Calculated properties

[r2SCAN+rVV10] bare (10-10) β-Si3N4, surface N atom (bonded to H and 2 Si; level with the adsorbate-free surface's top heavy atom) beside reacted HCl (split into Cl (on Si) and H (on N)), adsorption density 0.76 nm⁻² (remark: other products may be lower): d(N–H) = 1.02 angstrom, shortest N–Si bond length = 1.69 angstrom, maximum N–Si bond length = 1.70 angstrom
[LDA] perovskite-type BaZrO3 incorporating 1 Ga on the Zr sublattice and 1 H in the interstices per 8 formula units, lowest-energy configuration found, zero stress, space group P1, pseudocubic axes a ≤ b ≤ c, single-domain response at 0 K and constant strain (remark: the same calculation in r2SCAN+rVV10 missed its lab check; a very soft mode makes the permittivity uncertain along one axis): average static dielectric constant = 43.7, static k-value in the a direction = 40.5, static dielectric constant along b = 42.2, static permittivity parallel to the c axis = 48.3
[HSE06 ΔSCF on r2SCAN+rVV10 geometries] bare GaN(10-10), surface Ga atom (bonded to 3 N, and to Br of the adsorbate; 0.2 Å below the adsorbate-free surface's top heavy atom) beside intact adsorbed HBr, coverage 1.01 per nm² (remark: its lab check passed, but had no case like this; at best metastable, as a reacted form is lower): Ga 2p3/2 chemical shift referenced to the substrate's own Ga 2p3/2 line = 0.65 eV
[detailed balance with unit sticking on optB88-vdW//rev-vdW-DF2] AlH2Cl adsorbed on Al/Cu-terminated η2-CuAl(001) (axes b < c < a) (remark: the same calculation in rev-vdW-DF2 missed its lab check on binding energies): common logarithm of the desorption rate coefficient k_des in s⁻¹ at 200 °C = -4.9, common logarithm of the desorption rate coefficient k_des in s⁻¹ at 300 °C = -1.1, common logarithm of the desorption rate coefficient k_des in s⁻¹ at 400 °C = 1.5
[PBE0-D3(BJ)//ωB97X-D3(BJ)] gas-phase abstraction Ru(Me-amd)2(CO)2 + CH3 → Ru(CH3NC(CH2)NCH3)(Me-amd)(CO)2 + CH4, Me-amd: N,N'-dimethylacetamidinate (remark: the same calculation in ωB97M-V missed its lab check on activation energies): enthalpic barrier at 298 K from infinitely separated reactants along the doublet reaction path = 26.4 kJ/mol
[r2SCAN+rVV10] unsupported 6-cation-layer (010) slab cleaved from ferroelectric o-HfO2 (Pca21), polar axis c, 2×1 cell, bare, doped with 1 Si for Hf per 53 Å² cell, dopants in the outermost cation layer at the face with the higher vacuum level before doping (remark: not checked against measurements): reaction energy for Si doping from alpha-cristobalite, expelling monoclinic-phase HfO2 = -0.365 eV per Si, ΔE_vac(doped) − ΔE_vac(undoped), both taken as the originally higher-E_vac face minus the originally lower one = -0.17 eV
[PBE0-D3(BJ) on r2SCAN+rVV10 geometries] amorphous hydrogenated silicon carbide (a-SiC:H) containing 42 at.% hydrogen (Si40C44H60 model), reaction Si-Si + H2S → Si-SH + H-Si of one molecule with one Si-Si bond, at one 2.21 Å bond picked for a low transition state, with the attacked Si bonded to 1 H, 2 C and 1 Si, and the leaving Si to 3 C and 1 Si at angles of 88°, 100° and 115° to the bond (remark: barely checked against measurements; the glass is a bond-switching model; other bonds change too; probably about 0.2 eV too low, to judge by coupled cluster on molecules; the attacked bond doesn't fully break): relative TS energy ΔETS (w.r.t. the gas-phase reactant and guest-free glass) = 1.04 eV, ETS − E(lowest state of the molecule beside the bond) = 1.13 eV
[PBE0-D3(BJ) on r2SCAN+rVV10 geometries] La2Si2O7 in the amorphous state, one Ne atom, lowest-energy interstitial site of one cell, centre 2.91 Å from the nearest pristine host atom, shortest contact with the host Ne···O 2.92 Å (remark: not checked against measurements; a learned potential made the glass; a structure isn't fully relaxed): binding energy of the dissolved species in the host (free gas as zero, negative if bound) = -0.07 eV
[PBEsol] polar orthorhombic (Pca21) Hf0.5Zr0.5O2 with Sr on 3.12% of the cation sites, compensating vacancies on 1.56% of the O sites and uncompensated vacancies on 3.12% of the O sites, stress-free, one quasi-random Zr16Hf15SrO61 cell (remark: not checked against measurements): lattice parameter a = 5.229 angstrom, b lattice parameter = 5.044 angstrom, lattice constant c = 5.077 angstrom
[ωB97X-D3(BJ)] gas-phase silyl-transfer TS leading from the reactants RhCl(PF3)2 and SiHCl3 to the products Rh(SiCl3)(PF3)2 and HCl, singlet channel, step 1 out of 2: imaginary frequency magnitude = 231 cm-1, length of the extra rhodium-hydrogen bond connecting the two reaction partners = 1.55 angstrom, Mayer bond order for the additional inter-reactant Rh-H bond = 0.73, total Hirshfeld charge of the reactant 1 fragment = 0.07 e
[PBEsol on r2SCAN geometries] zirconium carbide (space group Fm-3m, No. 225), antimony at the carbon position (remark: not checked against measurements): defect formation energy of dissolved Sb, carbon chemical potential from diamond, Sb from its bulk = 4.94 eV
[binary-encounter-Bethe (BEB) theory on G0W0 levels//ωB97X-D3(BJ)] gaseous C2F3, name: trifluorovinyl radical (remark: not checked against measurements): Maxwellian-averaged ionization rate coefficient at an electron temperature of 2 eV = 6.3e-17 m³/s, Maxwellian-averaged ionization rate coefficient at an electron temperature of 3 eV = 6e-16 m³/s, Maxwellian-averaged ionization rate coefficient at an electron temperature of 5 eV = 4.7e-15 m³/s, Maxwellian-averaged ionization rate coefficient at an electron temperature of 10 eV = 3.1e-14 m³/s